Simulation summary

* TaVWRu (P4mm, #99): HSEsol lowest zone-center optical phonon frequency (negative if imaginary) 131.3 cm^-1
* RhBiSe (P213, #198), pressurized to 10 GPa: HSE lowest zone-center optical phonon frequency (negative if imaginary) 85.09 cm^-1
* Be2CdZnSe2S2 (C2): GGA-PBEsol lowest zone-center optical phonon frequency (negative if imaginary) 86.82 cm^-1, average high-frequency dielectric constant 6.374, long-wavelength index of refraction (isotropic average) 2.525
* Ca2Co3Au (R-3m, #166), +1% biaxial strain parallel to (10-10): GGA-PBEsol lowest zone-center optical phonon frequency (negative if imaginary) 109.8 cm^-1
* FrCs2I3Br6 (C2/m, #12), cell parameters taken from FrCs2I3Cl6: r²SCAN lowest zone-center optical phonon frequency (negative if imaginary) 29.40 cm^-1, average high-frequency dielectric constant 3.940, long-wavelength index of refraction (isotropic average) 1.985
* Ta2V3Mn (R-3m), on the lattice of Zr2V3Mn: GGA-PBEsol lowest zone-center optical phonon frequency (negative if imaginary) 131.8 cm^-1
* Cs2Pb2O3 (R-3m, #166): DFT-LDA lowest zone-center optical phonon frequency (negative if imaginary) -34.61 cm^-1
* SrTiO3 (R3c, #161): r²SCAN lowest zone-center optical phonon frequency (negative if imaginary) 25.40 cm^-1, average high-frequency dielectric constant 5.489, long-wavelength index of refraction (isotropic average) 2.343, birefringence (ne − no) -0.030; vs expt.: SrTiO3 (Pm-3m): electronic permittivity 6.2 (from n squared), refractive index 2.409 (single crystal, at 589 nm); SrTiO3 (phase not stated): size of the birefringence 0.001 (single crystal, 99% 18O-substituted, ferroelectric, approximate low-temperature maximum, zero field, rotating analyzer)